phonons alone in PBEsol, with the spins held in order, at 300 K predicts that Pt5MnAs in P4/mmm, #123 has a mean free path of conduction electrons at 300 K limited by lattice vibrations alone of 14.7 nm and a resistivity due to electron-phonon scattering at 300 K of 11.73 μΩ·cm.